When the F_O–Mg_Si pair in alpha-quartz SiO2 (charge -1, C1 symmetry, atom: the defect's F, with 1 Si and 1 Mg as neighbours) is calculated with r²SCAN, the maximum eigenvalue of the atom's 3×3 on-site Hessian block (all other atoms frozen) is 31.7 eV/Å², the on-site force constant along the intermediate principal axis (all other atoms fixed) is 5.53 eV/Å² and the smallest eigenvalue of the on-site force-constant matrix with all other atoms held fixed is 3.59 eV/Å². We ran RPBE on r²SCAN geometries on W on Ti's site in TiTaN2 in I41/amd (an ordered alloy) (remark: not checked against measurements) and found that its defect formation energy of dissolved W, chemical potentials fixed by bulk W and bulk Ti is 3.77 eV. We ran r²SCAN on N on O's site in amorphous InGaZnO4 (cooled at 3 K/ps) (at an O site originally bonded to Ga at 1.85 Å, Zn at 1.97 Å, Zn at 2.14 Å, In at 2.21 Å, Fermi level at the conduction band minimum, against ½N2 and ½O2) (remark: a learned potential made the glass; not checked against measurements, and a related check on crystals missed; one site in one model; includes a lasting rearrangement of the glass) and found that its defect formation energy, q = +1 is 5.69 eV. When the Lomer dislocation in SiC in F-43m, cubic (Burgers vector 1/2⟨110⟩, line along ⟨110⟩, glide plane (001), core structure: 5/7 ring, dipole array with cores 15 Å apart) is calculated with r²SCAN (remark: not checked against measurements; the crystal between the cell's cores is strongly sheared), the minimum Si-C bond length in the C core is 1.79 Å, the maximum Si–C bond length at the C core is 2.07 Å and the homonuclear C-C bond length, C core is 1.64 Å.